Simulation summary

Calculations on a Sc dopant on a Pd site in L12 FePd$_{3}$ (on 1 of 24 sublattice sites) with optPBE-vdW yield a mean density of states in a window of roughly ±0.4 eV centred on E$_{F}$ of 0.989 states/eV per atom, a spin polarisation in the vicinity of the Fermi level of -57.46 %, a total spin magnetic moment of the cell of 30.69 μ_B and a largest atomic spin magnetic moment of 3.148 μ_B.
Calculations on an Al dopant on a Fe site (next to 2 Co, 4 Fe, 2 Ni and 4 Pt) in Fe$_{6}$Co$_{3}$Pt$_{4}$Ni$_{3}$ (Cmmm) (on 1 of 12 sublattice sites) with r2SCAN meta-GGA yield a mean density of states in a window of roughly ±0.4 eV centred on E$_{F}$ of 0.554 states/eV per atom, a spin polarisation in the vicinity of the Fermi level of -56.93 %, a total spin magnetic moment of the cell of 51.95 μ_B and a largest atomic spin magnetic moment of 3.214 μ_B.